Crystal; Symmetry; Method; Result
MoSCl; F-43m, cubic; hybrid DFT (HSE06); theoretical smallest direct gap 1.83 eV
BaNi3V2O8(OH)2; R-3m, rhombohedral; DFT (r2SCAN); "modulus of elasticity in shear 41 GPa; Young's modulus (Y) 110 GPa"
SrFeSi; P4/nmm; DFT (r2SCAN); "ρ_calc 4.35 g/cm3; energy relative to competing phases 111 meV per atom; cohesive energy (E_coh) 3.97 eV/atom; total DOS at the Fermi energy 0.12 per eV per atom"
KCuRu2O6; C2/m, monoclinic; r2SCAN+rVV10; "ρ_calc 4.70 g/cm3; cohesive energy (E_coh) 4.73 eV/atom; total DOS at the Fermi energy 0.33 per eV per atom"